Calculated properties

crystal  space group  system  functional  remark  result
tetragonal PbTiO3  P4mm  Pd_Ti defect  r²SCAN  -  Bader charge of the Pd atom in charge state 0 1.53 e; Bader charge of the Pd atom in charge state -1 1.28 e; Bader charge of the Pd atom in charge state -2 0.98 e; Bader charge of the Pd atom in charge state -4 0.20 e
ordered Hf0.5Zr0.5O2  Cmmm  Pd_Hf defect  r²SCAN  this charge state isn't settled  Bader charge of the Pd atom in charge state +2 1.52 e
bixbyite Dy2O3  -  Pd_i defect  r²SCAN  -  Bader charge of the Pd atom in charge state +4 1.21 e; Bader charge of the Pd atom in charge state +3 0.94 e; Bader charge of the Pd atom in charge state +1 0.36 e; Bader charge of the Pd atom in charge state 0 -0.10 e; Bader charge of the Pd atom in charge state -2 -0.95 e
Si2CN4  Aea2  Pd_C defect  r²SCAN  this charge state isn't settled  Bader charge of the Pd atom in charge state +2 0.91 e; Bader charge of the Pd atom in charge state +1 0.88 e; Bader charge of the Pd atom in charge state 0 0.79 e; Bader charge of the Pd atom in charge state -1 0.54 e; Bader charge of the Pd atom in charge state -2 0.42 e; Bader charge of the Pd atom in charge state -3 0.27 e